PBE+D3 run on Cd8Zn4Se5S3Te4 (P1) (remark: doubtful: it includes the strain energy of another functional's geometry) finished: enthalpy of mixing ΔH_mix from the Cm end members Cd2ZnSe2Te and Cd2ZnS2Te = -2.488 meV atom⁻¹